DFT results

In6AsSb5 (space group P1, triclinic), point defect Pb_In (site 3 of 6), site fraction 1/18 by r2SCAN (remark: doubtful) => substitution energy 0.91 eV
ScSb5Se6Te3, isolated sheet by HSE06 (remark: doubtful) => ionisation energy 5.11 eV
CoCu6Al (space group P4/mmm, tetragonal), neutral point defect Vac_Co, supercell of 32 atoms by HSE06 (remark: doubtful) => M_tot per cell 1.897 μB
FePt2(001) surface (space group I4/mmm, tetragonal), thickness t = 22.6 Å by LDA => work function 5.30 eV
Be2GeSiP4 (space group I-4, tetragonal), point defect S_P, site fraction 1/16 by PET-OMat-S (machine-learned potential) => substitution energy 0.08 eV
wolframite-type GaTaO4(001) surface, thickness t = 12.4 Å by PBEsol => theoretical lowest direct bandgap 2.960 eV
Zr2VTe4 (space group C2/m) by PBEsol => E_f -0.76 eV/atom
CoCuO3 (space group R-3), (11-20) surface, 7.2 Å film by PBEsol => electronic density of states near the Fermi level (within about 0.2 eV) 0.747 states/eV per atom, spin polarization near the Fermi level -16.61 %, largest atomic spin magnetic moment 0.684 μB